First-principles data

Q: What does DFT-PBEsol give for tetragonal Al₃CuRu₂ (space group P4/mmm)?
A: The basal-plane resistivity scaling figure of merit (ρ_0λ) is 10.39 10⁻¹⁶ Ω m², the ρλ along the c-axis is 22.78 10⁻¹⁶ Ω m², the VRH Poisson's ratio is 0.261, the longitudinal wave speed c_L in a polycrystal is 6.600 km s⁻¹, the transverse sound velocity v_t of the polycrystalline aggregate is 3.752 km s⁻¹ and the Debye temperature Θ_D from the average sound velocity is 526.5 K.

Q: What does vdW-DF-cx give for orthorhombic Bi₄La₃Y (space group Cmmm) (under +4.5% shear between [100] and [001])?
A: The calculated E_g is 0.0 eV.

Task: estimate the DFT-PBEsol result for cubic Pd₇Sn (space group Fm3̄m).
Answer: VRH Poisson's ratio 0.379, longitudinal wave speed c_L in a polycrystal 4.673 km s⁻¹, transverse sound velocity v_t of the polycrystalline aggregate 2.063 km s⁻¹ and Debye temperature Θ_D from the average sound velocity 280.5 K

Task: estimate the DFT-PBEsol result for Ni2In (space group Fd-3m).
Answer: VRH Poisson's ratio 0.397, longitudinal wave speed c_L in a polycrystal 4.618 km s⁻¹, transverse sound velocity v_t of the polycrystalline aggregate 1.910 km s⁻¹ and Debye temperature Θ_D from the average sound velocity 270.6 K

Task: estimate the r²SCAN+SOC result for rhombohedral GaPTi₂ (space group R3̄m).
Answer: E_f -0.8 eV per atom

Task: estimate the DFT-r2SCAN result for rhombohedral GaInMgO₄ (space group R3m).
Answer: mean atomic volume 12 Å³/atom

Task: estimate the DFT-PBEsol result for Zr4NiCu (space group Cmmm).
Answer: frequency of the lowest Γ-point optical mode (negative values denote imaginary frequencies) 61.80 cm-1

Q: What does DFT-PBEsol give for In (space group Cmcm) (remark: doubtful: the k-mesh, or the interpolation on it, may be too coarse)?
A: The lattice parameter a is 3.535 Å, the lattice constant b is 5.522 Å and the lattice parameter c is 5.280 Å.

Q: What does DFT-HSE06 give for L12 CoNi₃ (+2.4% (001) biaxial strain, out-of-plane dimension fixed) (remark: doubtful: the cells may be in different spin or electronic states, so their differences needn't come from the stated change)?
A: The N(E) within ~0.2 eV of E_F is 0.315 states/eV per atom, the spin polarization near the Fermi level is -39.31 %, the largest on-site spin moment is 2.351 Bohr magnetons, the strain energy E_s is 60.93 meV atom⁻¹ and the ⟨σ_∥⟩ (tension positive) is 4.642 GPa.
When unstrained CoNi3 (Fm-3m) is measured, the ordered moment is 1.9 μB (for Co, neutron diffraction).

Q: What does SCAN give for L12 NbRu3 (space group Pm-3m)?
A: The N(E) within ~0.2 eV of E_F is 0.998 states/eV per atom and the average electron speed at the Fermi level is 5.248 10⁵ m/s.

Task: estimate the DFT-r2SCAN result for trigonal Ir₂Pt (space group P3̄m1).
Answer: phonon resistivity ρ_ph parallel to c at T = 300 K 8.989 micro-ohm cm, EPC constant λ 0.495 and electron mean free path at 300 K 6.663 nm

Q: What does DFT-r2SCAN give for chalcopyrite P₂SnZn?
A: The mean atomic volume is 23 Å³/atom.

Task: estimate the DFT-PBEsol result for orthorhombic Al₂AuMgPt₂Zr₃ (space group Amm2).
Answer: N(E) within ~0.2 eV of E_F 0.377 states/eV per atom, polycrystalline shear modulus in the Voigt-Reuss-Hill approximation 60.71 GPa, Young's modulus (Voigt–Reuss–Hill average) 160.0 GPa, VRH Poisson's ratio 0.318, longitudinal wave speed c_L in a polycrystal 4.867 km s⁻¹ and transverse sound velocity v_t of the polycrystalline aggregate 2.516 km s⁻¹

Q: What does mBEEF give for Mg2In (space group Pmmn)?
A: The mean atomic volume is 23 Å³/atom.

Task: estimate the DFT-PBEsol result for trigonal Cu₂InLaO₄ (space group P3̄m1) (ε_biax = -1.5% in the (0001) plane).
Answer: strain energy E_s 3.386 meV atom⁻¹ and ⟨σ_∥⟩ (tension positive) -2.308 GPa

Task: estimate the CHGNet 0.3.0 (machine-learned potential) result for geikielite (MgO₃Ti) (space group R3̄) (uniaxially strained by -2.4% along [11̄00]).
Answer: strain energy E_s 3.448 meV atom⁻¹ and axial stress under uniaxial loading (tensile positive) -4.390 GPa

Task: estimate the DFT-HSE06 result for cubic PtRu₃ (space group Pm3̄m).
Answer: N(E) within ~0.2 eV of E_F 0.759 states/eV per atom and average electron speed at the Fermi level 7.369 10⁵ m/s

Q: What does DFT (LDA) give for orthorhombic Ca₂LaSe₃ (space group Immm)?
A: The mean atomic volume is 25 Å³/atom.

Task: estimate the DFT-PBEsol result for orthorhombic AgBaCuGeSn (space group Imm2).
Answer: N(E) within ~0.2 eV of E_F 0.369 states/eV per atom

Task: estimate the DFT-HSE06 result for monoclinic Ca₄ScSe₆Y (space group C2/m).
Answer: N(E) within ~0.4 eV of E_F 0.306 states/eV per atom

Task: estimate the DFT-PBEsol result for tetragonal ordered Cd₀.₅Zn₀.₅Se (space group P4̄m2) (ε_biax = -2% in the (001) plane).
Answer: strain energy E_s 4.127 meV atom⁻¹ and ⟨σ_∥⟩ (tension positive) -1.230 GPa

Task: estimate the DFT-r2SCAN result for orthorhombic C₂InMn₂ (space group Cmmm) (remark: not the ground state; doubtful; without LO-TO splitting).
Answer: highest optical phonon frequency at Γ 1013 cm-1

Task: estimate the SCAN result for cubic RhSi₂ (space group Fm3̄m).
Answer: mean atomic volume 15 Å³/atom

Q: What does PET-MAD-S 1.6 (machine-learned potential) give for orthorhombic Ba₂Cl₅ (space group Ibam)?
A: The K_0 is 34 GPa.